Within DFT (LDA), a nanosheet of trigonal Ga2TeSe (space group P3m1) (number of layers: 2) (remark: doubtful) is found to have a VBM depth below vacuum of 4.78 eV.
Within BEEF-vdW, the (1 0 0) surface of tetragonal cerium disulfide (CeS2) (space group P4/nmm) (12.0 Å slab) is found to have a VBM depth below vacuum of 6.63 eV.
Within r2SCAN+D3(BJ)-ATM, trigonal CdZn3Se2Te2(11-20) surface (space group P3m1) (6.3 Å slab) is found to have a VBM depth below vacuum of 5.83 eV.
Within DFT-PBEsol, trigonal TlCdSbCl6(11-20) surface (space group P312) (6.8 Å slab) is found to have a VBM depth below vacuum of 7.02 eV.